Compound; Symmetry; System; Functional; Theoretical lowest direct band-gap energy E_dir [eV]
RbMg2AsSe; I-4m2, no. 119; under biaxial strain of -1.5% in the (001) plane; HSE06 hybrid DFT; 1.586